Li2BaBe4O6 (P4/ncc), at 600 K | r²SCAN | intragrain lattice thermal conductivity along a for a grain size of 100 nm 2.8 W m⁻¹ K⁻¹ | lattice thermal conductivity κ_L of an individual 100 nm crystallite along the b axis 2.8 W m⁻¹ K⁻¹ | grain-interior phonon thermal conductivity parallel to c at 100 nm grain size 2.8 W m⁻¹ K⁻¹
Ba2Ca2BiSbO (I4mm), at 300 K | r2SCAN+rVV10 | intragrain lattice thermal conductivity along a for a grain size of 100 nm 2.4 W m⁻¹ K⁻¹ | lattice thermal conductivity κ_L of an individual 100 nm crystallite along the b axis 2.4 W m⁻¹ K⁻¹ | grain-interior phonon thermal conductivity parallel to c at 100 nm grain size 0.69 W m⁻¹ K⁻¹
Au2 P4 Sr1 (Fddd), T = 600 K | r²SCAN | intragrain lattice thermal conductivity along a for a grain size of 100 nm 1.5 W m⁻¹ K⁻¹ | lattice thermal conductivity κ_L of an individual 100 nm crystallite along the b axis 1.7 W m⁻¹ K⁻¹ | grain-interior phonon thermal conductivity parallel to c at 100 nm grain size 0.32 W m⁻¹ K⁻¹
scheelite-type LuVO4 (I41/a), at 300 K | r²SCAN | intragrain lattice thermal conductivity along a for a grain size of 100 nm 4.5 W m⁻¹ K⁻¹ | lattice thermal conductivity κ_L of an individual 100 nm crystallite along the b axis 4.5 W m⁻¹ K⁻¹ | grain-interior phonon thermal conductivity parallel to c at 100 nm grain size 3.8 W m⁻¹ K⁻¹
B1 Ga1 O4 Sn1 (Pnma), T = 300 K | r²SCAN | intragrain lattice thermal conductivity along a for a grain size of 100 nm 2.7 W m⁻¹ K⁻¹ | lattice thermal conductivity κ_L of an individual 100 nm crystallite along the b axis 4.7 W m⁻¹ K⁻¹ | grain-interior phonon thermal conductivity parallel to c at 100 nm grain size 2.5 W m⁻¹ K⁻¹
lithium metaarsenate (LiAsO3) (C2/c), T = 300 K | r²SCAN | intragrain lattice thermal conductivity along a for a grain size of 100 nm 1.4 W m⁻¹ K⁻¹ | lattice thermal conductivity κ_L of an individual 100 nm crystallite along the b axis 1.3 W m⁻¹ K⁻¹ | grain-interior phonon thermal conductivity parallel to c at 100 nm grain size 2.5 W m⁻¹ K⁻¹
BiSnSbO6 (P-31c), at 300 K | r²SCAN | intragrain lattice thermal conductivity along a for a grain size of 100 nm 4.6 W m⁻¹ K⁻¹ | lattice thermal conductivity κ_L of an individual 100 nm crystallite along the b axis 4.6 W m⁻¹ K⁻¹ | grain-interior phonon thermal conductivity parallel to c at 100 nm grain size 3.7 W m⁻¹ K⁻¹
iron(II) aluminate (FeAl2O4) (I4_1/amd), T = 600 K | r2SCAN+U | intragrain lattice thermal conductivity along a for a grain size of 100 nm 5.6 W m⁻¹ K⁻¹ | lattice thermal conductivity κ_L of an individual 100 nm crystallite along the b axis 5.6 W m⁻¹ K⁻¹ | grain-interior phonon thermal conductivity parallel to c at 100 nm grain size 4.7 W m⁻¹ K⁻¹
La1 Ni1 O6 Te1 (C2), T = 300 K | r2SCAN+U | intragrain lattice thermal conductivity along a for a grain size of 100 nm 4.7 W m⁻¹ K⁻¹ | lattice thermal conductivity κ_L of an individual 100 nm crystallite along the b axis 4.5 W m⁻¹ K⁻¹ | grain-interior phonon thermal conductivity parallel to c at 100 nm grain size 4.2 W m⁻¹ K⁻¹
K1 S1 Sc1 Se1 (R3m), T = 300 K | r²SCAN | intragrain lattice thermal conductivity along a for a grain size of 100 nm 4.2 W m⁻¹ K⁻¹ | lattice thermal conductivity κ_L of an individual 100 nm crystallite along the b axis 4.2 W m⁻¹ K⁻¹ | grain-interior phonon thermal conductivity parallel to c at 100 nm grain size 2.0 W m⁻¹ K⁻¹
double perovskite Sr2TbRuO6, T = 600 K | r²SCAN | intragrain lattice thermal conductivity along a for a grain size of 100 nm 1.5 W m⁻¹ K⁻¹ | lattice thermal conductivity κ_L of an individual 100 nm crystallite along the b axis 1.5 W m⁻¹ K⁻¹ | grain-interior phonon thermal conductivity parallel to c at 100 nm grain size 1.5 W m⁻¹ K⁻¹
hexagonal yttria (P-3m1), T = 600 K | r²SCAN | intragrain lattice thermal conductivity along a for a grain size of 100 nm 2.7 W m⁻¹ K⁻¹ | lattice thermal conductivity κ_L of an individual 100 nm crystallite along the b axis 2.7 W m⁻¹ K⁻¹ | grain-interior phonon thermal conductivity parallel to c at 100 nm grain size 2.5 W m⁻¹ K⁻¹
La(H2PO2)3 (P-1), at 300 K | r²SCAN | intragrain lattice thermal conductivity along a for a grain size of 100 nm 1.3 W m⁻¹ K⁻¹ | lattice thermal conductivity κ_L of an individual 100 nm crystallite along the b axis 1.2 W m⁻¹ K⁻¹ | grain-interior phonon thermal conductivity parallel to c at 100 nm grain size 1.1 W m⁻¹ K⁻¹
O7 Sc1 Si2 Y1 (C2), T = 600 K | r²SCAN | intragrain lattice thermal conductivity along a for a grain size of 100 nm 3.6 W m⁻¹ K⁻¹ | lattice thermal conductivity κ_L of an individual 100 nm crystallite along the b axis 2.6 W m⁻¹ K⁻¹ | grain-interior phonon thermal conductivity parallel to c at 100 nm grain size 3.1 W m⁻¹ K⁻¹
Ca2 Mn1 O6 Sb1 (P-1), T = 300 K | r2SCAN+U | intragrain lattice thermal conductivity along a for a grain size of 100 nm 3.8 W m⁻¹ K⁻¹ | lattice thermal conductivity κ_L of an individual 100 nm crystallite along the b axis 3.5 W m⁻¹ K⁻¹ | grain-interior phonon thermal conductivity parallel to c at 100 nm grain size 4.5 W m⁻¹ K⁻¹
Ga1 In1 O2 (R-3m), T = 300 K | r²SCAN (remark: metallic, and in good metals electrons carry most of the heat; the lattice part leaves out scattering by electrons, so may be too high) | intragrain lattice thermal conductivity along a for a grain size of 100 nm 14 W m⁻¹ K⁻¹ | lattice thermal conductivity κ_L of an individual 100 nm crystallite along the b axis 14 W m⁻¹ K⁻¹ | grain-interior phonon thermal conductivity parallel to c at 100 nm grain size 6.0 W m⁻¹ K⁻¹